hexafluoroacetylacetone (enol) adsorbed on fluorinated anatase TiO2(101), with 5.2 terminal F and 5.2 bridging F per nm², adsorbed as the whole molecule, 0.86 per square nanometre by HSE06-D3//r2SCAN+rVV10 (remark: not checked against measurements) → adsorption energy (negative if bound) -0.50 eV
Ge(100)-(2×1), with one SH and one H on each dimer, and every SH on the same side of the row, etch step (*Ge)2(*GeH)Ge(SH) + HF(g) → (*Ge)(*GeH)GeF(SH) + *GeH (HF breaking the Ge-Ge back bond), at a site where one Ge atom starts bonded to S at 2.26, Ge at 2.45, Ge at 2.46, Ge at 2.50 Å, 1.28 nm² cell by HSE06-D3(BJ)//r2SCAN+rVV10 (remark: r2SCAN+rVV10 missed its lab check on barriers; a lower path may exist) → activation barrier (from the adsorbed state) 2.10 eV, transition-state energy (relative to the separated reactants) 1.67 eV, reverse barrier 1.07 eV
otherwise clean GaN(10-10) slab with a single Al atom in the nearest like top site that has no bond to the site, reaction NH3(g) + CH3* → NH2* + CH4(g) (exchange with a surface group; the molecule's H atom bonds to the surface group's C atom, and the rest of the molecule stays on the surface) at a surface Ga atom, H on an adjacent N, 1.32 nm² surface cell by rev-vdW-DF2//r2SCAN+rVV10 (remark: not checked against measurements; includes a rearrangement after desorption) → desorption energy of the gaseous product -0.22 eV
amorphous gallium zinc oxide with an atomic Ga:Zn ratio of 2:1, Zn atom (bonded to 3 O at 1.90 to 1.94 Å), melt-quench model no. 3, without defects by HSE06 on r2SCAN geometries (remark: such values missed their lab check; a learned potential made the glass) → quadrupole coupling C_Q of ⁶⁷Zn 49.4 MHz
CH₂CCHNCH₂ adsorbed on Al/Cu-terminated θ-CuAl₂ (101) slab by detailed balance with unit sticking on r2SCAN+rVV10//rev-vdW-DF2 (remark: the same calculation in rev-vdW-DF2 missed its lab check on binding energies) → log10 of the desorption rate constant in s⁻¹ (200 °C) -11.4, log10 of the desorption rate constant in s⁻¹ (300 °C) -6.0, log10 of the desorption rate constant in s⁻¹ (400 °C) -2.2
In-Ga-Zn oxide (amorphous, 1:2:1 metal atomic ratio), O atom (bonded to 1 Ga and 2 Zn; 3.97 Å from the defect) at an O vacancy holding one H (charge -1; as H on metal; the missing O was bonded to 1 In, 1 Ga and 1 Zn; nearest metals Ga at 1.6 Å, Zn at 1.7 Å, In at 2.5 Å, Zn at 3.2 Å and Ga at 3.2 Å) by DFT-r2SCAN (remark: such values missed their lab check; a learned potential made the glass; metals trap two of the electrons, and in HSE06 such forms are almost never as stable as charge +1) → quadrupole coupling C_Q of ¹⁷O 5.21 MHz, field-gradient asymmetry η 0.14
gaseous GeCl2(NEt2), name: dichloro(diethylamido)germanium by G0W0@ωB97X-D3(BJ)//ωB97X-D3(BJ) (remark: not checked against measurements) → binding energy of occupied level 25 (counted from the highest, with levels of like energy grouped) 24.7 eV, binding energy of occupied level 26 (counted from the highest, with levels of like energy grouped) 25.0 eV, binding energy of occupied level 27 (counted from the highest, with levels of like energy grouped) 28.3 eV
gaseous Ru(SiCl2F)F4 by ωB97X-D3(BJ) (remark: a species has a lower, rearranged form) → dipole moment 2.02 D